Computed values

The coherent twin interface on the (111) plane in cadmium selenide (F-43m) (twinned by rotation, not reflection, boundary recurring every 36 Å) was studied in HSE06 on r2SCAN geometries (remark: not checked against measurements; a shift away from the gap comes only from the repetition), where its calculated band gap narrowing equals -0.006 eV, its valence band edge relative to the perfect crystal's equals 0.000 eV and its conduction band edge relative to the perfect crystal's equals 0.006 eV.